[RPBE-D3//r²SCAN+rVV10] GaMe3 adsorbed on a free monolayer of WS2, molecularly adsorbed at 0.72 per nm² (remark: not checked against measurements): adsorption energy, defined as E(adsorbate/surface) − E(surface) − E(free adsorbate) = -0.56 eV
[LDA] tetragonal (P42/nmc) ZrO2 with Ge on 6.25% of the cation sites, clamped to the polar phase's (111) plane at 0% biaxial strain, in its own lowest orientation, one quasi-random Zr30Ge2O64 cell (remark: not checked against measurements): min(apc, bpc, cpc) = 5.017 Å, intermediate edge length of the pseudocubic cell = 5.036 Å, longest pseudocubic lattice constant = 5.131 Å
[ωB97X-D3(BJ)] the gas-phase oxidative addition Pt(acac)2 + NH3 → PtH(acac)2(NH2), acac: acetylacetonate: singlet TS entropy relative to isolated reactants (T = 298 K, p = 1 bar) = -130.4 J/(mol K), change in zero-point energy on going from the free reactants to the singlet transition state = -5.3 kJ/mol
[r²SCAN] m-HfO2, Ti_i, lowest-energy state along the hop path (remark: not checked against measurements): relaxation volume for q = +2, EF at the VBM = 5.9 Å3, V_rel (q = +2, EF = CBM) = 7.7 Å3
[HSE06-D3(BJ)//r²SCAN+rVV10] hydrogen-passivated silicon (001) 2×1 surface at +1.5% strain parallel to the surface, neutral Ge atom on Si's site, surface cell area 2.44 nm² (remark: r2SCAN+rVV10 missed its lab check): surface-layer segregation energy, referenced to the ninth layer, negative if favourable = 0.09 eV, segregation energy from the ninth to the second atomic layer, negative if favourable = -0.02 eV, segregation energy to the 3rd atomic layer from the 9th, between the dimer rows (negative = energetically favored) = -0.04 eV, ΔE(9→3) under a dimer row, negative when favorable = 0.04 eV, segregation energy from the ninth to the fourth atomic layer (between the dimer rows), negative if favourable = -0.04 eV, E_seg(9→4), site below a dimer row, negative = favourable = 0.04 eV
[r²SCAN] amorphous InGaZnO4 of low density (5.53 g/cm³), O atom (bonded to 1 In, 2 Ga and 1 Zn; 3.69 Å from the defect) at an O vacancy holding one H (charge +1; as H on metal; the missing O was bonded to 1 In and 2 Ga; nearest metals Ga at 1.7 Å, In at 2.2 Å, Ga at 2.5 Å, Zn at 3.0 Å and Ga at 3.5 Å) (remark: such values missed their lab check; a learned potential made the glass): oxygen-17 quadrupolar coupling C_Q = 2.37 MHz, quadrupolar asymmetry parameter ηQ = 0.44
[harmonic transition-state theory on RPBE//rev-vdW-DF2] the reaction CH3CHOH* → CH2CHOH* + H* on Ru(0001): log10 of the forward rate constant in s⁻¹ at 200 °C = 7.9, log10 of the forward rate constant in s⁻¹ at 300 °C = 8.8, log10 of the forward rate constant in s⁻¹ at 400 °C = 9.5, log₁₀(k_−1/s⁻¹), reverse step, per site with θ = 1 for each reacting adsorbate, T = 300 °C = 6.4
[rev-vdW-DF2] Co/Si-terminated CoSi2(110) with one Co atom 3.8 Å below the surface replaced by W (remark: this method missed its lab check on pure metals; metastable, as the impurity lies lower away from the site): energy to replace one cobalt atom with tungsten, using solid tungsten and ferromagnetic solid cobalt as reservoirs = 2.70 eV
[rev-vdW-DF2] AlFI3* → AlFI2* + I* on Al/Rh-terminated RhAl(110) (remark: the barrier may be too low, as DFT didn't follow the whole path): d(Al–I) at the transition state for the bond being cleaved = 3.99 Å, rigid-slab imaginary frequency at the first-order saddle point, given as a positive number = 7 cm⁻¹, net QTAIM charge on the adsorbate in the transition state = -0.38 e, zero-point energy contribution to the forward activation barrier = -0.01 eV
[transition-state theory on r²SCAN+rVV10] amorphous SiO2, one Xe atom, at one cell's bottleneck, in a ring of 7 Si and 7 O atoms, centred 2.07 Å from the nearest atom of the undisturbed glass, closest contact Xe to O 2.79 Å (remark: not checked against measurements; a learned potential made the glass; uncertain by an order of magnitude or more; a real film may be far more permeable): log10 permeability coefficient (mol m⁻¹ s⁻¹ Pa⁻¹) for that cell at 25 °C, dilute gas = -60.9, log10 permeability coefficient (mol m⁻¹ s⁻¹ Pa⁻¹) for that cell at 200 °C, dilute gas = -43.8, log10 permeability coefficient (mol m⁻¹ s⁻¹ Pa⁻¹) for that cell at 400 °C, dilute gas = -35.1, log10 permeability coefficient (mol m⁻¹ s⁻¹ Pa⁻¹) for that cell at 900 °C, dilute gas = -26.4
[rev-vdW-DF2] bare Cu(111), ordered monolayer of the carboxylic acid C9H18O2 (R-COOH → RCOO* + ½ H2, R = octyl), 3.64 molecules per nm², 1 per cell (remark: this kind of calculation missed its lab check; such tilts were far too large): chain tilt angle from the surface normal = 50 °
[GGA-PBEsol] lattice diffusion of O in Rh (remark: the same calculation in r2SCAN missed its lab check): migration barrier of the interstitial O = 1.48 eV
[transition-state theory on rev-vdW-DF2//r²SCAN+rVV10] amorphous Ta2O5 with 4.7 OH per nm², reaction MoOF4 → MoOF3* + F*, 1.27 nm² cell, gas at 10 Pa (remark: this method missed its lab check on sticking probabilities; includes a surface proton's move; one patch of a glass that a learned potential made; the slab has a lower form; with estimated vibrations): log10[k(250 °C)/s⁻¹] for the adsorbed precursor state reacting = 5.6
[ωB97X-D3(BJ)] the transition state of the gas-phase addition MoOCl4 + NH3 → Mo(NH2)(OH)Cl4, singlet path: imaginary-mode wavenumber (magnitude) = 1010 cm⁻¹, q_Hirshfeld (first reactant fragment) = -0.08 e
[scalar-relativistic ωB97M-V] pair of neutral Ni and Te atoms in vacuum, different orbitals for different spins, lowest state found (remark: unlike r2SCAN's): net number of unpaired electrons at 0.35 Å = 2, net number of unpaired electrons at 0.4 Å = 0.00, net number of unpaired electrons at 1.2 Å = 0.00
[rev-vdW-DF2] reaction AlH(N(CH3)2)2* → AlH(N(CH3)2)* + N(CH3)2* on Al/Ni-terminated NiAl(110): d(Al–N) at the transition state for the bond being cleaved = 2.88 Å, rigid-slab imaginary frequency at the first-order saddle point, given as a positive number = 128 cm⁻¹, net QTAIM charge on the adsorbate in the transition state = -0.07 e, zero-point energy contribution to the forward activation barrier = -0.07 eV
[ωB97M-V/C-PCM//B3LYP-D4] aqueous reaction H3PO4 + H8O7Si5 (SMILES O[Si]12O[SiH2]O[SiH](O[SiH2]O1)O[SiH2]O2) → H11O11PSi5 (SMILES O=P(O)(O)O[Si]1(O)O[SiH2]O[SiH](O[SiH2]O)O[SiH2]O1), purely implicit solvation in pure water, undissociated molecules at 1 M (remark: checked against only a few measurements): ΔrG(25 °C) = 21.1 kJ/mol
[HSE] F_O in amorphous In-Zn oxide (In:Zn = 2:1), on a fourfold O site with Zn (2.07, 2.10 Å) and In (2.17, 2.32 Å) neighbors in the pristine host, Fermi energy at the conduction band edge, with respect to ½F2 and ½O2 (remark: a learned potential made the glass; not checked against measurements; one site in one model): E_form, charge state +1 = -1.81 eV
[RPBE//rev-vdW-DF2] Al–ligand bond cleavage in Al(N(CH3)2)Br2* yielding AlBr2* + N(CH3)2* on the Al-terminated γ-TiAl (110) facet (remark: this method puts whole depositions too far uphill): ΔE_rxn (species adsorbed separately) = 0.24 eV
[ωB97M-V//ωB97X-D3(BJ)] gaseous GaBr2(OMe2), name: dibromo(dimethyl ether)gallium (remark: not checked against measurements): AEA to a weakly bound anionic complex of fragments = 2.70 eV
[RPBE on r²SCAN+rVV10 geometries] one Hf atom on free-standing monolayer 1H-MoS2 with two S vacancies, one in each face and as close as they can be (remark: not checked against measurements): penetration barrier through the sheet from the landing site = 4.17 eV
[rev-vdW-DF2] Mo(CO)2(NO)(a) → Mo(CO)2(a) + NO(a) on the molybdenum (111) surface (remark: this method missed its lab check): forward activation barrier from the adsorbed reactant = 0.34 eV
[r²SCAN] amorphous 1:2:1 indium-gallium-zinc oxide, O atom (bonded to 2 Ga and 1 Zn at 1.82 to 1.99 Å), pristine structure from quench run 4 (remark: such values missed their lab check; a learned potential made the glass): oxygen-17 quadrupolar coupling C_Q = 4.68 MHz, quadrupolar asymmetry parameter ηQ = 0.46
[PBEsol ΔSCF on r²SCAN+rVV10 geometries] gaseous triphenylbismuth (BiPh3), C atom (bonded to H and 2 C; the 2nd highest in binding energy of 3 such; one of 6 alike), isolated gas-phase molecule (remark: its lab check passed, but lacked some of these elements): vacuum-referenced C 1s core-level binding energy calibrated against one experimental peak = 289.98 eV, C 1s CLS relative to C coordinated to 4 H in an isolated CH4 molecule = -0.86 eV
[CCSD(T)//ωB97X-D3(BJ)] gas-phase ion-pair formation e⁻ + CH2FCH=CH2 → CH2FCHCH⁺ (rearranged) + H⁻ + e⁻, parent molecule: 3-fluoropropene (remark: not checked against measurements): thermodynamic energy threshold E_thr at 0 K = 12.08 eV
[ωB97M-V//PBE0-D3(BJ)] gas-phase reaction MoCpMe(CO)3 → MoCp(CO)3 + Me: bond dissociation enthalpy, ΔH_298 = 193.4 kJ/mol, Gibbs energy change on reaction at 298 K and 1 bar = 143 kJ/mol, Gibbs energy change on reaction at 500 K and 1 bar = 108 kJ/mol, Gibbs energy change on reaction at 700 K and 1 bar = 74 kJ/mol
[HSE] near-interfacial nitrogen vacancy in the Al2O3/GaN(0001) system, 4.1 Å into the GaN from interface 1, the Ga face, (0001), of GaN against Al2O3, total charge +1, reaction: the N vacancy + H2 → 2 H on its cations (remark: one path at one site in one model; the H2 is bound to the site; not checked against measurements): Ea (forward) = 0.10 eV, reverse energy barrier = 1.94 eV, reaction energy ΔEr (EFS − EIS) = -1.84 eV
[r²SCAN] defect complex of an oxygen vacancy and an added nitrogen atom near the a-Al2O3/a-InGaZn4O7 heterointerface, distance from interface 1 into the amorphous Al2O3: 1.9 Å (remark: one site in one model; includes a wider rearrangement of the stack; the same calculation in HSE06 missed its lab check): (+4/0) charge transition level above the VBM of amorphous InGaZn4O7 = 0.89 eV
[TASK] near-interface V_O at the cation-terminated In0.5Ga0.5As(001)/Al2O3 interface, 0.0 Å into the amorphous Al2O3 from interface 2, the lower cation-terminated (001) face of In0.5Ga0.5As against Al2O3, at a site bonded to 1 Al + 1 Ga + 1 In (remark: one site in one model; shallow levels aren't counted; a lower structure may be missing): charge state with the lowest formation energy at every Fermi level in the In0.5Ga0.5As gap = 2 e
[ωB97X-D3(BJ)] product complex of the gas-phase ligand exchange Mo(CH2CHCH2)Cp(CO)2 + Si2H6 → MoHCp(CO)2 + CH2CHCH2SiH2SiH3, 2S+1 = 1: r_Mo–C (bond cleaved in the reaction) = 3.74 Å, Mayer bond order of the Mo–C bond broken in the reaction = 0.00, r_Si–H (bond cleaved in the reaction) = 1.89 Å, Mayer bond order of the Si–H bond broken in the reaction = 0.26, separation of the molybdenum and hydrogen atoms between which the reaction forms a bond = 1.72 Å, MBO(Mo–H) for the bond formed during the reaction = 0.57
[r²SCAN] Ta [Im-3m], in shear on (110) along [1-11], other stresses relaxed (remark: the structure may change to another form before the highest stress): ε⊥ (normal to the slip plane) at shear strain γ = 12.2% = -0.3 %, ε⊥ (normal to the slip plane) at shear strain γ = 14% = -0.4 %, ε⊥ (normal to the slip plane) at shear strain γ = 17.5% = -0.1 %, ε⊥ (normal to the slip plane) at shear strain γ = 21% = 0.6 %, ε⊥ (normal to the slip plane) at shear strain γ = 22.8% = 0.9 %, ε⊥ (normal to the slip plane) at shear strain γ = 24.5% = 1.4 %
[r²SCAN+rVV10 on rescaled rev-vdW-DF2 geometries] Co/Si-terminated CoSi(100) with one Co atom 4.3 Å below the surface replaced by Ru (remark: the same calculation in rev-vdW-DF2 missed its lab check on pure metals; the slab may have a lower magnetic state; the clean slab may be magnetic): energy to replace one cobalt atom with ruthenium, using solid ruthenium and ferromagnetic solid cobalt as reservoirs = 0.18 eV